DFT results

We ran DFT-PBEsol on BiAt₃ (R3̄) and found that its calculated smallest direct gap is 1.799 eV.
When LaNa₃Te₃ (R3̄) is calculated with DFT-r2SCAN, the heat of formation is -1.38 eV atom⁻¹.
We ran HSE06+BSE on SO₂Cl₂ (Fdd2) (at 2 GPa) and found that its lowest direct exciton binding energy is 2.623 eV, its photon energy of the first optically allowed exciton resonance is 5.011 eV and its BSE refractive index at 589 nm is 1.798.
We ran PBEsol+DMFT on MgTaCo₄Ga₂ (P4/mmm) and found that its maximum long-time d-shell magnetic moment in the paramagnetic phase is 0.296 μB, its maximum equal-time d-shell moment is 1.399 μB and its mass enhancement m*/m is 1.577.
We ran DFT-HSE06 on wolframite-type ZnWO₄ (-1% uniaxial strain along [001]) and found that its calculated smallest direct gap is 4.503 eV, its elastic strain energy is 0.744 meV per atom and its σ (uniaxial, tension positive) is -2.047 GPa.
We ran DFT (LDA) on RuNiCo₄ (C2/m) (on the lattice of RuIrCo4) and found that its density of states within about 0.2 eV of the Fermi energy is 1.716 states/eV per atom, its DOS spin polarization near EF is -48.27 % and its maximum spin magnetic moment on a single atom is 1.808 μB.
We ran r2SCAN0 on Sn₂Ge₂SeTe₃ (Pm) (+1.6% uniaxial strain along [010]) and found that its calculated smallest direct gap is 1.535 eV.
When MnCu₁₄Sn (P4/mmm) is calculated with PBEsol+SOC, the density of states within about 0.4 eV of the Fermi energy is 0.363 states/eV per atom, the maximum spin magnetic moment on a single atom is 3.714 μB and the maximum absolute site-resolved orbital moment m_orb is 0.012 μB.
We ran DFT-PBEsol on Ba₄Cu₂Au (P1̄) (P-1 order) and found that its density of states within about 0.4 eV of the Fermi energy is 0.824 states/eV per atom and its ΔE relative to the C2/m configuration is -12.88 meV per atom.
We ran HSE06+BSE on LiNbO3-type ZnTiO₃ (+3.6% uniaxial strain along [0001], other dimensions held) and found that its lowest direct exciton binding energy is 0.547 eV, its photon energy of the first optically allowed exciton resonance is 4.237 eV and its BSE refractive index at 589 nm is 2.404.
We ran DFT (LDA) on C₈H₆Cl₂N₂ (Pca2₁) (remark: doubtful: it includes the strain energy of another functional's geometry) and found that its heat of formation is -0.15 eV atom⁻¹.
When Sr₂CdZnO₂S₂ (P3m1) is calculated with DFT-HSE06, the calculated band gap is 3.28 eV.